Simulation summary

r2SCAN molecular dynamics run on Si(100)-(2×1), with one F on each dimer atom, one impact of a neutral 75 eV Ar atom, incident along the normal, aimed at a point 0.1 Å from the middle of the widest gap between the top atoms, on a line that passes 1.89 Å from Si 1.2 Å below the top and 0.15 Å from Si 2.5 Å below the top, slab at 0 K, at the moment of the greatest force on the projectile (remark: the slab is thin for this impact; one trajectory, not a mean) finished: signed depth of the projectile from the uppermost host atom (positive downward) = 1.39 Å
r2SCAN molecular dynamics run on rearranged form of amorphous Si3N4 with NH2 and NH, one impact of a neutral 25 eV H atom, incident along the normal, aimed at a point 0.1 Å from the highest Si atom, on a line that passes 0.60 Å from H 0.7 Å above the top and 0.66 Å from N at the top, slab at 0 K, depths below the host's highest atom, negative above it (remark: one trajectory, not a mean; a learned potential made the glass) finished: depth of the incident particle at 5.9 fs = 0.22 Å, depth of the incident particle at 7 fs = 0.73 Å, depth of the incident particle at 11.2 fs = 1.64 Å, depth of the incident particle at 15.5 fs = 2.13 Å, depth of the incident particle at 15.7 fs = 2.12 Å, depth of the incident particle at 18.1 fs = 1.20 Å
r2SCAN molecular dynamics run on fluorinated monoclinic HfO2(-111), with 18.3 F per nm², one impact of a neutral 25 eV Ne atom, incident along the normal, on a line that passes 1.14 Å from F 1.0 Å above the top and 1.30 Å from Hf 0.5 Å below the top, slab at 0 K, depths below the host's highest atom, negative above it (remark: one trajectory, not a mean) finished: depth of the incident particle at 0.8 fs = -3.50 Å, depth of the incident particle at 5 fs = -2.85 Å, depth of the incident particle at 9.3 fs = -2.20 Å, depth of the incident particle at 13.9 fs = -1.57 Å, depth of the incident particle at 19.1 fs = -0.98 Å, depth of the incident particle at 24.7 fs = -0.42 Å